Computed values

ordered Hf0.5Zr0.5S2 in P-3m1 by HSE06+D3(BJ) => computed E_g^dir 2.412 eV
In4NSb2As in Pm by GAM => E_form 0.18 eV per atom